First-principles data

At the r2SCAN level, Sc6GeS5 in C2/m (remark: metallic, and in good metals electrons carry most of the heat) shows a B/G of 1.60, a longitudinal elastic wave velocity (vl) of 6.90 km s⁻¹, a vt of 4.03 km s⁻¹, an average sound velocity of 4.47 km s⁻¹, a Debye temperature (ΘD) of 505 K and a minimum lattice thermal conductivity of 1.2 W/(m·K).
At the r2SCAN level, Sc6CS2 in P2_1/c (remark: metallic, and in good metals electrons carry most of the heat) shows a B/G of 1.57, a longitudinal elastic wave velocity (vl) of 6.66 km s⁻¹, a vt of 3.91 km s⁻¹, an average sound velocity of 4.33 km s⁻¹, a Debye temperature (ΘD) of 486 K and a minimum lattice thermal conductivity of 1.1 W/(m·K).
According to r2SCAN, bodieite (Bi2SO10Te2) has a B/G of 1.74, a longitudinal elastic wave velocity (vl) of 3.33 km s⁻¹, a vt of 1.90 km s⁻¹, an average sound velocity of 2.11 km s⁻¹, a Debye temperature (ΘD) of 255 K and a minimum lattice thermal conductivity of 0.65 W/(m·K).
According to r2SCAN, AlPt2Ca2 in C2/c (remark: metallic, and in good metals electrons carry most of the heat) has a B/G of 2.16, a longitudinal elastic wave velocity (vl) of 4.18 km s⁻¹, a vt of 2.24 km s⁻¹, an average sound velocity of 2.50 km s⁻¹, a Debye temperature (ΘD) of 269 K and a minimum lattice thermal conductivity of 0.63 W/(m·K).
At the r2SCAN level, Rh4BaSi4 in I4/m (remark: metallic, and in good metals electrons carry most of the heat) shows a B/G of 2.81, a longitudinal elastic wave velocity (vl) of 5.48 km s⁻¹, a vt of 2.69 km s⁻¹, an average sound velocity of 3.02 km s⁻¹, a Debye temperature (ΘD) of 347 K and a minimum lattice thermal conductivity of 0.90 W/(m·K).
At the r2SCAN level, X1-erbium monosilicate shows a B/G of 2.44, a longitudinal elastic wave velocity (vl) of 5.48 km s⁻¹, a vt of 2.82 km s⁻¹, an average sound velocity of 3.16 km s⁻¹, a Debye temperature (ΘD) of 409 K and a minimum lattice thermal conductivity of 1.2 W/(m·K).
According to r2SCAN, ScZrGa in P63/mmc (remark: metallic, and in good metals electrons carry most of the heat) has a B/G of 1.89, a longitudinal elastic wave velocity (vl) of 5.24 km s⁻¹, a vt of 2.92 km s⁻¹, an average sound velocity of 3.25 km s⁻¹, a Debye temperature (ΘD) of 356 K and a minimum lattice thermal conductivity of 0.83 W/(m·K).
According to r2SCAN, Mn4Al13Si4 in F-43m (remark: metallic, and in good metals electrons carry most of the heat) has a B/G of 1.42, a longitudinal elastic wave velocity (vl) of 7.50 km s⁻¹, a vt of 4.52 km s⁻¹, an average sound velocity of 5.00 km s⁻¹, a Debye temperature (ΘD) of 606 K and a minimum lattice thermal conductivity of 1.5 W/(m·K).